Within r²SCAN+rVV10, trigonal BiI$_{3}$ (P$\bar{3}$1m, #162) is found to have a mass density of 5.69 g cm⁻³, an energy above the lowest-energy combination of other phases of -142 meV per atom and a cohesive energy of 2.24 eV/atom. When BiI3 (R-3) is measured, the cohesive energy is 1.62 eV per atom (heats of formation). When BiI3 (hexagonal, R-3) is measured, the density is 5.778 g/cm³ (288 K).
tetragonal AlW$_{4}$ (I4/m, #87) was studied in GGA-PBE, where its mass density equals 15.93 g cm⁻³, its energy above the lowest-energy combination of other phases equals 57 meV per atom, its cohesive energy equals 7.40 eV/atom and its D(E$_{F}$) equals 0.50 per eV per atom.
Within r2SCAN meta-GGA, orthorhombic SnScY (Pnma, #62) is found to have a mass density of 5.26 g cm⁻³, a cohesive energy of 4.56 eV/atom and a D(E$_{F}$) of 0.507 per eV per atom.
orthorhombic ZrHg$_{4}$Cl$_{5}$ (Amm2, #38) was studied in r²SCAN+D4, where its mass density equals 5.80 g cm⁻³ and its D(E$_{F}$) equals 0.078 per eV per atom.
orthorhombic KGeF$_{3}$ (Pnma, #62) was studied in r2SCAN meta-GGA, where its mass density equals 3.04 g cm⁻³, its energy above the lowest-energy combination of other phases equals 76 meV per atom and its cohesive energy equals 4.10 eV/atom.
hexagonal ThBaN$_{2}$ (P6$_{3}$/mmc, #194) was studied in r2SCAN meta-GGA, where its mass density equals 8.40 g cm⁻³, its energy above the lowest-energy combination of other phases equals -100 meV per atom and its cohesive energy equals 5.81 eV/atom.
tetragonal SnCaCs$_{2}$H$_{6}$ (P4mm, #99) was studied in r2SCAN meta-GGA, where its mass density equals 3.37 g cm⁻³ and its cohesive energy equals 2.29 eV/atom.
cubic PbTlPd (F$\bar{4}$3m, #216) was studied in GGA-PBEsol, where its mass density equals 11.87 g cm⁻³ and its D(E$_{F}$) equals 0.41 per eV per atom.
Within r2SCAN meta-GGA, rhombohedral Ti$_{4}$InN$_{3}$ (R$\bar{3}$m, #166) is found to have a mass density of 6.10 g cm⁻³, an energy above the lowest-energy combination of other phases of 20 meV per atom, a cohesive energy of 6.01 eV/atom and a D(E$_{F}$) of 0.50 per eV per atom.
cubic RhNiSc$_{2}$ (Fm$\bar{3}$m, #225) was studied in GGA-PBE, where its mass density equals 6.34 g cm⁻³, its energy above the lowest-energy combination of other phases equals 17 meV per atom, its cohesive energy equals 5.42 eV/atom and its D(E$_{F}$) equals 0.64 per eV per atom.
Within r2SCAN meta-GGA, orthorhombic MoHfB$_{2}$ (Amm2, #38) is found to have a mass density of 10.78 g cm⁻³, an energy above the lowest-energy combination of other phases of 43 meV per atom, a cohesive energy of 6.86 eV/atom and a D(E$_{F}$) of 0.12 per eV per atom.
rhombohedral LuCa$_{2}$AsO$_{6}$ (R$\bar{3}$, #148) was studied in r2SCAN meta-GGA, where its mass density equals 5.95 g cm⁻³, its energy above the lowest-energy combination of other phases equals 72 meV per atom and its cohesive energy equals 5.68 eV/atom.
Within r2SCAN meta-GGA, ThFeAsN (P4/nmm) is found to have a mass density of 8.63 g cm⁻³, an energy above the lowest-energy combination of other phases of -95 meV per atom and a cohesive energy of 5.82 eV/atom.
Within r²SCAN+rVV10, monoclinic SnP$_{2}$S$_{6}$ (C2, #5) is found to have a mass density of 3.00 g cm⁻³, an energy above the lowest-energy combination of other phases of -43 meV per atom, a cohesive energy of 3.59 eV/atom and a D(E$_{F}$) of 0.00 per eV per atom.
TaW2Te6 (Cm) was studied in vdW-DF-cx, where its mass density equals 9.71 g cm⁻³ and its D(E$_{F}$) equals 0.46 per eV per atom.
cubic AlMo$_{2}$Nb (Fm$\bar{3}$m, #225) was studied in r2SCAN meta-GGA, where its mass density equals 8.14 g cm⁻³, its energy above the lowest-energy combination of other phases equals 226 meV per atom, its cohesive energy equals 5.37 eV/atom and its D(E$_{F}$) equals 0.84 per eV per atom.
Within r²SCAN+rVV10, orthorhombic PdK$_{3}$Cl$_{5}$ (Pnma, #62) is found to have a mass density of 2.57 g cm⁻³, an energy above the lowest-energy combination of other phases of 20 meV per atom and a cohesive energy of 3.31 eV/atom.
Within GGA-PBEsol, cubic PbAuRa$_{2}$ (Fm$\bar{3}$m, #225) is found to have a mass density of 9.73 g cm⁻³ and a D(E$_{F}$) of 1.01 per eV per atom.
orthorhombic HgAgY (Pmmm, #47) was studied in r²SCAN+rVV10, where its mass density equals 9.83 g cm⁻³, its cohesive energy equals 3.17 eV/atom and its D(E$_{F}$) equals 0.49 per eV per atom.
full-Heusler SnNi$_{2}$Lu was studied in r²SCAN+rVV10, where its mass density equals 10.84 g cm⁻³, its energy above the lowest-energy combination of other phases equals 32 meV per atom, its cohesive energy equals 4.98 eV/atom and its D(E$_{F}$) equals 0.58 per eV per atom.
monoclinic NiF$_{3}$ (C2/c, #15) was studied in r²SCAN+U, where its mass density equals 4.50 g cm⁻³, its energy above the lowest-energy combination of other phases equals 18 meV per atom and its D(E$_{F}$) equals 0.03 per eV per atom.
tetragonal Ta$_{2}$Se (P4/nmm, #129) was studied in r²SCAN+rVV10, where its mass density equals 12.94 g cm⁻³, its cohesive energy equals 7.00 eV/atom and its D(E$_{F}$) equals 0.621 per eV per atom.
Within r²SCAN+rVV10, trigonal ordered Hf$_{0.5}$Zr$_{0.5}$Cl$_{3}$ (P$\bar{3}$1m, #162) is found to have a mass density of 3.87 g cm⁻³, an energy above the lowest-energy combination of other phases of 42 meV per atom and a cohesive energy of 4.63 eV/atom.
Within r2SCAN meta-GGA, PtSiS (R3) is found to have a mass density of 8.65 g cm⁻³, an energy above the lowest-energy combination of other phases of 11 meV per atom and a cohesive energy of 5.25 eV/atom.